Simulation summary

When LaBSe3 (Pna2_1) is calculated with PBE, the calculated minimum direct band gap is 1.95 eV.